crystal & symmetry & method & bulk elastic modulus [GPa] & experiment \\
\hline
Cr2Pd2C & R-3m & MACE-MPA-0 (machine-learned potential) & 162 & - \\
BiInAuNi3 & P3m1 & SevenNet-0 (machine-learned potential) & 121 & - \\
Co2Sn3 & P63/mmc & SevenNet-l3i5 (machine-learned potential) & 104 & - \\
BeHg2Te3 & Cmc21 & DFT (PBEsol) & 47 & - \\
Fe2CrMn & Immm & DFT (PBEsol) & 248 & - \\
Mn2PbCl6 & P-31m & DFT (PBEsol) & 39 & - \\
HgAu2Li2Hf & Cm & DFT (r2SCAN) & 63 & - \\
SrAgIn2Sn & I4mm & PET-OMat-S (machine-learned potential) & 40 & - \\
Co2RhIrZr4 & Amm2 & DFT (PBEsol) & 173 & - \\
Ni2Fe2CoPd2 & Pm & SevenNet-l3i5 (machine-learned potential) & 186 & - \\
Sc2Ag2SnS6 & C2/m & DFT (PBEsol) & 58 & - \\
Al3AuRh2Zr3 & P-62m & PET-MAD-S 1.6 (machine-learned potential) & 144 & - \\
ZrCa2O4 & Pbam & rigid-ion Morse (force field) & 134 & - \\
ZrHf2S3Se3 & P31m & rVV10 & 37 & - \\
MoCa2N3 & P-1 & DFT (PBEsol) & 98 & - \\
Ca2SiGeO6 & Fm-3m & DFT-LDA & 229 & - \\
Sn3Ni2RhSc3 & P-62m & PET-OMat-S (machine-learned potential) & 112 & - \\
CdMgSSe & Cm & DFT (PBEsol) & 54 & - \\
Zr3CP & Cmcm & PET-MAD-S 1.6 (machine-learned potential) & 142 & - \\
GaAlNi4TiSc & Imm2 & SevenNet-0 (machine-learned potential) & 137 & - \\
tetragonal perovskite TiPbO3 & - & DFT (PBEsol) & 81 & bulk modulus 85.7 GPa (tetragonal perovskite, X-ray diffraction) \\
V4O2H7F & P1 & PET-OMat-S (machine-learned potential) & 62 & - \\
Ti7Fe4Co2 & C2/m & EAM (force field) & 145 & - \\
Sn5AlZn6Zr4 & Fmmm & SevenNet-l3i5 (machine-learned potential) & 77 & - \\